First-principles data

* Zr4Ti2Ge3 (space group Amm2): AM05 (remark: doubtful: it includes the strain energy of another functional's geometry) mixing enthalpy with respect to P-62m Zr$_{2}$Ge and P-62m Ti$_{2}$Ge 113.6 meV/atom
* ZrTi$_{5}$Ge$_{3}$ (space group #38): AM05 (remark: doubtful: it includes the strain energy of another functional's geometry) mixing enthalpy with respect to P-62m Zr$_{2}$Ge and P-62m Ti$_{2}$Ge 64.27 meV/atom